According to r²SCAN+rVV10, KGe2Cl6 (C2/m, #12) has an interband ε2 (0.5 eV) of 0.00, an interband ε2 (0.75 eV) of 0.00, an interband ε2 (1 eV) of 0.00, an interband ε2 (1.25 eV) of 0.00, an interband ε2 (1.5 eV) of 0.00 and an interband ε2 (2 eV) of 0.00.